First-principles data

* Al-W co-doped m-Hf0.5Zr0.5O2 (P21/c), 6.25 cat% Al and 3.12 cat% W, stress-free, one quasi-random Zr15Hf14Al2WO64 cell: DFT-HSE06 mean static permittivity (at fixed strain) 18.7, lowest principal static permittivity (at fixed strain) 15.7, middle principal static permittivity (at fixed strain) 19.2, highest principal static permittivity (at fixed strain) 21.2
* ZrCl4 on bare C54-phase TiSi2(001), coverage 0.64 per nm², intact: optB88-vdW (remark: partly dissociated, with a bond stretched by over 18%; the thin slab distorts; the surface is metastable, as it has a lower form) shortest bond from adsorbate Zr to surface Si 2.59 Å
* bimolecular gas-phase insertion step SiCl2 + AlF3 → Al(SiCl2F)F2: ωB97M-V on a saddle from the learned potential OrbMol-v2 (remark: not checked against measurements; DFT didn't confirm this saddle) transition-state electronic energy relative to the separated reactants (singlet path, step 2 of 2) -58.7 kJ/mol
* bare W(110), bis(ethylcyclopentadienyl)ruthenium adsorbed on a full inhibitor layer of butanal (bound by butanal → C4H7O* + ½ H2; 4.0 per nm²), 1.48 nm² cell: transition-state theory on r2SCAN+rVV10 (remark: not checked against measurements; with estimated vibrations) Arrhenius activation energy of molecular desorption (250 °C) 0.56 eV, log10 of the prefactor of molecular desorption in s⁻¹ (250 °C) 18.2, log10 of the rate constant of molecular desorption in s⁻¹ (150 °C) 11.5, log10 of the rate constant of molecular desorption in s⁻¹ (250 °C) 12.8
* isolated neutral H–F diatomic system, lowest electronic state found, relative to the separate atoms: scalar-relativistic Hartree-Fock (remark: not checked against measurements) interaction energy (0.6 Å apart) 3.029 eV, interaction energy (0.7 Å apart) -1.864 eV, interaction energy (0.8 Å apart) -3.763 eV
* Ga2O3 in the amorphous phase, Ga atom (neighbours O at 1.85, 1.87 and 1.89 Å; nearest metal Ga at 2.86 Å; 1.81 Å from the defect) with the most spin in its sphere at an O vacancy holding one H (charge 0; as H on metal; the missing O was bonded to 3 Ga; nearest metals Ga at 1.7 Å, Ga at 1.8 Å, Ga at 2.1 Å, Ga at 3.4 Å and Ga at 3.4 Å): DFT-r2SCAN (remark: a learned potential made the glass; this form is never the stable one in HSE06) net s spin on the atom (in its PAW sphere) 0.128 electrons, net p spin on the atom (in its PAW sphere) 0.115 electrons, net d spin on the atom (in its PAW sphere) 0.003 electrons
* hexagonal SiC (No. 186), one Zr atom replacing Si at a (6,2) stacking fault (double Shockley type) on the (0001) plane, 4H polytype, Zhdanov numbers counted towards the Si face, charge 0: HSE06 on r2SCAN geometries (VASP) (remark: not checked against measurements) segregation energy (on the site nearest the fault plane, negative if bound, from the bulk's cubic site) 0.223 eV, segregation energy (on the lowest site near the fault, negative if bound, from the bulk's cubic site) 0.214 eV
* amorphous InGaZnO4 of low density (5.24 g/cm³), O atom (bonded to 1 In and 3 Zn; 2.56 Å from the defect) at interstitial H (charge -1; as a hydroxyl; nearest metals In at 2.4 Å, In at 2.5 Å, Zn at 2.6 Å, Zn at 2.8 Å and Ga at 3.1 Å): HSE06 on r2SCAN geometries (remark: such values missed their lab check; a learned potential made the glass; metals trap two of the electrons, and in HSE06 such forms are almost never as stable as charge +1; includes a lasting rearrangement of the glass; the sign means little, as η is near 1) quadrupole coupling C_Q of ¹⁷O 1.46 MHz
* Si2Cl6 adsorbed at the bare (-111) face of monoclinic HfO2, coverage 0.76 per nm², intact: r2SCAN+rVV10 (remark: not checked against measurements; at best metastable, as a reacted form is lower in r2SCAN+rVV10) adsorption energy (negative if bound) -2.48 eV
* amorphous Si3N4 with 4.3 NH2 and 4.3 NH per nm², reaction Mo(CO)6 → Mo(CO)5* + CO at a full inhibitor layer of 1,2,4-triazole (bound by triazole + NH2* → C2H2N3* + NH3; 3.4 per nm²), less one molecule per cell,, 1.16 nm² cell, gas at 10 Pa: transition-state theory on optB88-vdW//r2SCAN+rVV10 (remark: not checked against measurements; its edge-sharing tetrahedra may be unusually reactive; one patch of a glass that a learned potential made; the slab has a lower form; with estimated vibrations) log10 of the net rate per site in s⁻¹, ignoring competing reactions (150 °C) -9.4, log10 of the net rate per site in s⁻¹, ignoring competing reactions (250 °C) -7.6, log10 of the net rate per site in s⁻¹, ignoring competing reactions (350 °C) -6.4
* a 5-atom Mo cluster on monolayer MoSe2, unreacted with the surface: r2SCAN+rVV10 (remark: this method missed its lab check; the flat form isn't level) energy of the heaped or upright form less the flat-lying form -1.65 eV
* a-SiO2 (4.1 OH/nm²), reaction O-[C3H9Si]* + Si2Cl6 → O-Si(SiCl3)Cl2* + [C3H9Si]Cl at a full inhibitor layer of (dimethylamino)trimethylsilane (bound by SiMe3(NMe2) + H* → SiC3H9* + C2H7N; 2.8 per nm²), 1.45 nm² cell: rev-vdW-DF2//r2SCAN+rVV10 (remark: not checked against measurements; one patch of a glass that a learned potential made; the slab has a lower form) reaction energy (from the separated reactants to the adsorbed products) 0.04 eV, reaction energy (from the separated reactants to the separated products) 0.11 eV
* zinc blende InSb (No. 216), Zn interstitial, with the pure elements as reservoirs: DFT-HSE06 (remark: an unsure finite-size correction; a lower state may be missing; not checked against measurements) formation energy with Fermi level in mid gap 1.26 eV, most stable charge with Fermi level in mid gap 2 e, formation energy with Fermi level at valence band top (charge +2) 0.90 eV, formation energy with Fermi level at valence band top (charge +1) 1.08 eV
* cyclo[C(CC)CCC(CH3)(O)CHCH](ads) on Ru(10-11): optB88-vdW//rev-vdW-DF2 (remark: the same calculation in rev-vdW-DF2 missed its lab check) formation energy (against CH4(g), H2O(g) and H2(g)) 9.33 eV
* gas-phase reaction AlBr3(thf) → AlBr3 + THF, thf: tetrahydrofuran: a collision-limit estimate on PBE0-D3(BJ) (remark: not checked against measurements) log10 of an upper bound on the high-pressure rate constant in s⁻¹ (200 °C) 2.6, log10 of an upper bound on the high-pressure rate constant in s⁻¹ (300 °C) 5.4, log10 of an upper bound on the high-pressure rate constant in s⁻¹ (400 °C) 7.4
* amorphous In-Ga-Zn oxide (In:Ga:Zn = 4:2:3), Ga atom (neighbours O at 1.82, 1.83, 1.91 and 1.99 Å; nearest metal Zn at 2.89 Å; 2.32 Å from the defect) at an O vacancy (charge +2; the missing O was bonded to 2 In, 1 Ga and 1 Zn; nearest metals In at 2.0 Å, Zn at 2.3 Å, Ga at 2.3 Å, In at 2.7 Å and In at 3.4 Å): DFT-r2SCAN (remark: such values missed their lab check; a learned potential made the glass; the structure isn't a minimum in HSE06) quadrupole coupling C_Q of ⁷¹Ga -26.8 MHz, field-gradient asymmetry η 0.59
* perovskite superlattice with SrTiO3 and CaTiO3 layered parallel to the (111) plane, 2 and 2 cation planes in turn, stress-free, space group P1, pseudocubic axes a ≤ b ≤ c: r2SCAN+rVV10 (remark: not checked against measurements; functionals disagree on whether it's polar; omits the quantum motion that keeps real SrTiO3 non-polar) mean polar displacement of Ti along a 0.004 Å, mean polar displacement of Ti along b 0.011 Å, mean polar displacement of Ti along c 0.013 Å
* the aqueous cleavage of the Ge-H bond of GeH(GeH3)2-H (a cluster model of germanium) by NH3, 3 further explicit waters, etchant at 1 mol/L, direct path with no adduct: B3LYP-D4/C-PCM (remark: this method missed its lab check; ωB97M-V's barriers for Ge and SiGe are far above those from measured etch rates) Gibbs energy rise at 25 °C (between the two points that set ωB97M-V's barrier) 168.5 kJ/mol
* SiH4 adsorbed on Si(100)-(2×1), with one Cl on each dimer atom, coverage 0.85 per nm², intact: r2SCAN+rVV10 shortest nonbonded distance from adsorbate Si to surface Cl 3.67 Å, largest change in Si-H bond length on adsorption 0.001 Å
* tetragonal Hf0.5Zr0.5O2 (P42/nmc) whose cation sites are 6.25% La and 6.25% Sc and whose O sites are 3.12% vacant for charge compensation, stress-free, one quasi-random Hf14Zr14La2Sc2O62 cell: r2SCAN+rVV10 effective coordination number of Sc 5.9, mean bond length of Sc 2.128 Å, effective coordination number of O 3.4, mean bond length of O 2.155 Å
* vacuum-separated Hf0.5Zr0.5O2 (011) slab containing 8 cation planes and constructed from the non-centrosymmetric orthorhombic structure (space group Pca2_1), polar axis c, Hf and Zr in alternate planes, with 3 HCl taken up on each face per 37 Å² cell: PBEsol on r2SCAN+rVV10 geometries (remark: not checked against measurements; includes the effect of the field from its faces' net charge; it may have no barrier to the lower form; only metastable) excess energy per surface area (mean of both faces, relative to the crystal and free HCl at 0 K) 0.004 J/m², energy relative to the bulk monoclinic (P21/c) phase and free HCl at 0 K 56.3 meV per cation
* sinoite (Si2N2O), Cu incorporated on the Si sublattice, charge +1, spin 2, about C1 symmetry, nucleus: N with 2 Si at 1.76 Å and 1 Cu at 1.85 Å, 1.85 Å from the atom with the most spin: DFT-HSE06 principal ¹⁴N hyperfine value (smallest in size) 2.77 MHz, principal ¹⁴N hyperfine value (middle in size) 8.82 MHz, principal ¹⁴N hyperfine value (largest in size) 28.3 MHz, core-polarization part of the isotropic ¹⁴N hyperfine coupling -10.1 MHz
* gas-phase reaction SiCl(CH3)3 + Si(NH2)4 → Si(CH3)3(NH2) + SiCl(NH2)3, second reactant: a molecular model of an amino group; surface modeled: silicon nitride: r2SCAN-D4//ωB97X-D3(BJ) (remark: not checked against measurements) reaction enthalpy at 298 K 15.5 kJ/mol
* cubic AlPt (No. 198), free-standing (111) slab, 0.84 nm thick,, 12 atomic layers, unlike faces with the top one Pt-terminated and cut 0.87 Å above the next Al layer, 300 K, current along [10-1]: RPBE on rescaled r2SCAN geometries (remark: not checked against measurements) ballistic conductance per width (Fermi level shifted by -0.2 eV) 3.91 G₀/nm, ballistic conductance per width (Fermi level shifted by -0.1 eV) 3.47 G₀/nm, ballistic conductance per width (Fermi level shifted by +0.1 eV) 2.12 G₀/nm, ballistic conductance per width (Fermi level shifted by +0.2 eV) 2.51 G₀/nm
* H-covered AlN(0001)-2×2 with N adatoms, reaction SiH4(g) + H* → SiH3* + H2(g) (exchange with a surface group; the molecule's H atom bonds to the surface group's H atom, and the rest of the molecule stays on the surface) at a surface N adatom, 1.00 nm² cell: HSE06-D3(BJ)//r2SCAN+rVV10 (remark: not checked against measurements) adsorption energy before reaction (negative if bound) -0.35 eV
* substitutional F at the O site in a-InGaZnO with In:Ga:Zn = 3:1:1, at an O site originally bonded to Ga at 1.87 Å, In at 2.18 Å, In at 2.25 Å, In at 2.30 Å: DD-PBE0 (remark: a learned potential made the glass; not checked against measurements; one site in one model) reaction energy of filling the O vacancy (negative if favourable) (from ½F2, charge 0 when empty and +1 when filled, Fermi level at the conduction band minimum) -4.09 eV, reaction energy of filling the O vacancy (negative if favourable) (from ½F2, charge +2 when empty and +1 when filled, Fermi level at the conduction band minimum) -4.96 eV
* amorphous In-Ga oxide (In:Ga = 1:5), Ga atom (bonded to 4 O; 3.37 Å from the defect) at an O vacancy holding one H (charge -1; as H on metal; the missing O was bonded to 3 Ga; nearest metals Ga at 1.9 Å, Ga at 2.0 Å, Ga at 2.6 Å, Ga at 3.2 Å and Ga at 3.4 Å): DFT-r2SCAN (remark: not checked against measurements; a learned potential made the glass; metals trap two of the electrons, and in HSE06 such forms are almost never as stable as charge +1; without the cell's charged background, about 0.2 eV higher per unit of positive charge; with the core hole its sign may differ) initial-state Ga 1s binding-energy shift (relative to its element's mean in the defect-free film) -0.22 eV, initial-state Ga 1s binding-energy shift (relative to the same atom without the defect) -0.08 eV
* substitutional O at a top-layer Si site of the Si-terminated Mo3Si(110) surface, O relaxes off the site: rev-vdW-DF2 (remark: this method missed its lab check on pure metals) substitution energy (O taken from gaseous H2O minus H2, Si returned to solid Si) 1.35 eV, segregation energy (from the like site 3.2 Å deep, negative if this site is favored) -2.43 eV
* zinc blende GaAs, O incorporated on the As sublattice, charge 0, spin 1/2, about C3v symmetry, nucleus: As with 4 Ga at 2.44 to 2.46 Å, 2.46 Å from the atom with the most spin, mean of 3 alike: DD-PBE0 on HSE06 geometries (remark: this charge is never the stable one) quadrupole coupling eQVzz/h of ⁷⁵As 20.8 MHz, net spin on the atom (in its Voronoi cell) 0.050 electrons
* AlH3(N(CH3)3) adsorbed on Al/Ni-terminated NiAl(110) precovered with 4.3 CO per nm², 0.94 nm² cell: rev-vdW-DF2 shortest bond from adsorbate Al to surface Ni 2.46 Å, shortest bond from adsorbate Al to surface Al 2.88 Å, shortest bond from adsorbate H to surface Ni 1.56 Å, Al-N bond length within the adsorbate 2.10 Å, C-N bond length within the adsorbate 1.49 Å, longest Al-H bond length within the adsorbate 1.78 Å
* Al0.67Sc0.33N (wurtzite), Ge content 12.5% of cation sites, compensating cation vacancies 4.17% of cation sites, stress-free, one quasi-random Al24Sc16Ge6N48 cell: r2SCAN+rVV10 static permittivity perpendicular to c (at fixed strain) 9.92, static permittivity along c (at fixed strain) 13.16
* Pca2₁ Hf0.5Zr0.5O2 with 6.25% Sc on cation sites, compensated by vacancies on 1.56% of O sites, clamped to the polar phase's (001) plane at -1% biaxial strain, in its own lowest orientation, one quasi-random Hf15Zr15Sc2O63 cell: HSE06 on r2SCAN+rVV10 geometries (remark: not checked against measurements) calculated band gap (counting any defect levels) 5.03 eV